Simulation summary

| Crystal | Case | Theory | Remark | Result |
|---|---|---|---|---|
| aminated monoclinic HfO2(001), with 3.8 bridging NH2 and 3.8 bridging OH per nm² | reaction N-H* + HfCl4 → N-HfCl3* + HCl (first ligand exchange), 1.06 nm² supercell | rev-vdW-DF2//r²SCAN+rVV10 | not checked against measurements | adsorption energy before reaction (negative if bound) -1.95 eV; ΔE_rxn from the separated reactants to the separated products, at the most favourable site found -0.65 eV |
| surface-fluorinated wurtzite ZnO(10-10), θ(F) = 11.9 nm⁻² | ligand transfer F* + SiCl3(CH3) → Cl* + SiFCl2(CH3), which hands Cl to a top Zn atom (originally bonded to 4 F and 1 O), 1.34 nm² supercell | r²SCAN+rVV10 | not checked against measurements; the surface is metastable, as it has a lower form | adsorption energy before reaction (negative if bound) -0.61 eV; ΔEr from isolated reactants to desorbed products -1.06 eV; ΔE from separated reactants to adsorbed products, prior to desorption -1.07 eV; E_des(product) 0.01 eV |
| amorphous InGaZnO4 with 6.9 OH per nm² | reaction O-SiH2(NEt2)* + H2O → O-SiH2(OH)* + HNEt2 (co-reactant's ligand exchange; following O-H* + SiH2(NEt2)2 → O-SiH2(NEt2)* + HNEt2; the grafted Si is bonded to one O of the surface), 1.16 nm² cell | RPBE//r²SCAN+rVV10 | not checked against measurements; one patch of a glass that a learned potential made | adsorption energy before reaction (negative if bound) -0.32 eV; reaction energy after desorption of the gaseous product, relative to the separated reactants -0.95 eV; ΔE_rxn from the separated reactants to the separated products, at the most favourable site found -0.85 eV; energy of the adsorbed products relative to the separated reactants, before desorption -0.69 eV; energy required to desorb the gaseous product -0.26 eV |
| Si(100)-(2×1):H with one H on each dimer atom | etch step (*Si)2(*SiH)SiH + HCl(g) → (*Si)2(*SiH)SiCl + H2(g) (HCl replacing H), 1.18 nm² supercell | r²SCAN+rVV10 | not checked against measurements | adsorption energy before reaction (negative if bound) -0.17 eV; ΔEr from isolated reactants to desorbed products -0.85 eV; ΔE from separated reactants to adsorbed products, prior to desorption -0.88 eV; E_des(product) 0.03 eV |
| α-cristobalite SiO2(101) terminated by 4.9 non-geminal single silanol groups per nm² | reaction O-Hf(OMe)3* + H → O-Hf(OMe)2* + MeOH (ligand's removal by a hydrogen atom; following O-H* + Hf(OMe)4 → O-Hf(OMe)3* + MeOH; the grafted Hf is bonded to one O and one OH of the surface), 1.63 nm² supercell | rev-vdW-DF2//r²SCAN+rVV10 | not checked against measurements | adsorption energy before reaction (negative if bound) -0.22 eV; reaction energy after desorption of the gaseous product, relative to the separated reactants 0.60 eV; energy of the adsorbed products relative to the separated reactants, before desorption -0.09 eV; energy required to desorb the gaseous product 0.69 eV |
| β-Si3N4(0001) with 6.0 NH2 and 6.0 NH per nm² | reaction N-GaMe2* + NH3 → N-GaMe(NH2)* + CH4 (co-reactant's ligand exchange; following N-H* + GaMe3 → N-GaMe2* + CH4; the grafted Ga is bonded to one N and one NH2 of the surface), 1.50 nm² cell | rev-vdW-DF2//r²SCAN+rVV10 | not checked against measurements | adsorption energy before reaction (negative if bound) -0.42 eV; reaction energy after desorption of the gaseous product, relative to the separated reactants -0.58 eV; ΔE_rxn from the separated reactants to the separated products, at the most favourable site found -0.85 eV; energy of the adsorbed products relative to the separated reactants, before desorption -0.72 eV; energy required to desorb the gaseous product 0.14 eV |
| otherwise H-terminated 4H-SiC(0001) with bilayer steps | reaction SiHCl(g) → SiHCl* (addition to dangling bonds; the Si atom bridges the two sites) at two neighbouring atoms of a step's edge (bare C and bare C), 2.62 nm² supercell | RPBE//r²SCAN+rVV10 | not checked against measurements; one of the step's bonds has already formed | adsorption energy before reaction (negative if bound) -2.49 eV |
| AlN(10-10) with NH2 on every surface Al and H on every surface N, one per atom | reaction N-H* + AlMe2(OiPr) → N-AlMe(OiPr)* + CH4 (first ligand exchange), 0.93 nm² supercell | r²SCAN+rVV10 | not checked against measurements | adsorption energy before reaction (negative if bound) -1.78 eV; ΔE_rxn from the separated reactants to the separated products, at the most favourable site found -2.97 eV |
| H-covered GaN(0001) surface with (2×2) periodicity and N adatoms | reaction GaCl3(g) + H* → GaCl2* + HCl(g) (exchange with a surface group; the molecule's Cl atom bonds to the surface group's H atom, and the rest of the molecule stays on the surface) at a surface N adatom, 1.05 nm² supercell | RPBE//r²SCAN+rVV10 | not checked against measurements | adsorption energy before reaction (negative if bound) -1.76 eV; reaction energy after desorption of the gaseous product, relative to the separated reactants 1.04 eV; energy of the adsorbed products relative to the separated reactants, before desorption 1.06 eV; energy required to desorb the gaseous product -0.02 eV |
| otherwise clean GaAs(111)A-2×2 | reaction AsH3(g) + CH3* → AsH2* + CH4(g) (exchange with a surface group; the molecule's H atom bonds to the surface group's C atom, and the rest of the molecule stays on the surface) at a surface Ga atom, neighbouring As capped by H, 1.66 nm² simulation cell | ωB97M-V//r²SCAN+rVV10 | not checked against measurements | adsorption energy before reaction (negative if bound) -0.50 eV; reaction energy after desorption of the gaseous product, relative to the separated reactants -0.90 eV; energy of the adsorbed products relative to the separated reactants, before desorption -1.10 eV; energy required to desorb the gaseous product 0.20 eV |
| α-phase Al2O3(0001) surface after hydroxylation, with an areal density of bridging OH of 15.3 nm⁻² | reaction O-H* + Mo(NtBu)2(NMe2)2 → O-Mo(NtBu)2(NMe2)* + HNMe2 (first ligand exchange), 1.37 nm² supercell | HSE06-D3(BJ)//r²SCAN+rVV10 | not checked against measurements | adsorption energy before reaction (negative if bound) -1.17 eV |
| clean Si(001)-2×1 with a single P atom immediately beneath the site | reaction Si2H6(g) → Si2H5* + H* (dissociative adsorption) at the two atoms of one dimer (bare Si and bare Si), 2.36 nm² supercell | HSE06-D3(BJ)//r²SCAN+rVV10 | not checked against measurements; its electronic state is in doubt | adsorption energy before reaction (negative if bound) -0.83 eV; reaction energy with the separated reactants as the zero of energy, to the product -2.65 eV |
| surface-fluorinated β-Ga2O3(010), 11.6 F nm⁻² | ligand transfer F* + HI → I* + HF, which hands I to a top Ga atom (originally bonded to 3 F and 2 O), 1.37 nm² supercell | ωB97M-V//r²SCAN+rVV10 | not checked against measurements; the surface is metastable, as it has a lower form | adsorption energy before reaction (negative if bound) -0.68 eV; ΔE from separated reactants to adsorbed products, prior to desorption -1.28 eV; ΔE (separated reactants → separated products, most stable surface structure found) -0.72 eV |
| clean Si(001)-2×1 with one Ge atom at the nearest top-layer site of the same type, not bonded to the site | reaction BH3(g) → BH2* + H* (dissociative adsorption) at the two atoms of one dimer (bare Si and bare Si), 2.36 nm² supercell | RPBE//r²SCAN+rVV10 | not checked against measurements | adsorption energy before reaction (negative if bound) -1.63 eV; reaction energy with the separated reactants as the zero of energy, to the product -1.59 eV |
| MgO(111) hydroxylated to 13.1 bridging OH per nm² | reaction O-Mg(C5H5)* + H2O → O-Mg(OH)* + CpH (co-reactant's ligand exchange; following O-H* + MgCp2 → O-Mg(C5H5)* + CpH; the grafted Mg is bonded to one O and two OH of the surface), 0.91 nm² supercell | rev-vdW-DF2//r²SCAN+rVV10 | not checked against measurements | adsorption energy before reaction (negative if bound) -0.70 eV; reaction energy after desorption of the gaseous product, relative to the separated reactants 0.22 eV; energy of the adsorbed products relative to the separated reactants, before desorption -0.03 eV; energy required to desorb the gaseous product 0.25 eV |
| AlF3/α-AlF3(01-12) with one AlF3 unit added | ligand transfer F* + SiCl3(CH3) → Cl* + SiFCl2(CH3), which hands Cl to the added Al atom (originally bonded to 5 F), 1.92 nm² supercell | RPBE//r²SCAN+rVV10 | not checked against measurements | adsorption energy before reaction (negative if bound) 0.32 eV; ΔEr from isolated reactants to desorbed products -0.15 eV; ΔE from separated reactants to adsorbed products, prior to desorption -0.21 eV; E_des(product) 0.06 eV |
| Ge(111) with a monolayer of H (one on each outermost Ge atom) | etch step (*Ge)3GeF + HF(g) → (*Ge)2GeF2 + *GeH (HF breaking the Ge-Ge back bond), cell area 1.25 nm² | HSE06-D3(BJ)//r²SCAN+rVV10 with a ωB97M-V cluster correction | not checked against measurements | reactant adsorption energy (negative if bound) -0.40 eV; product energy minus the sum of the isolated reactant energies 0.34 eV |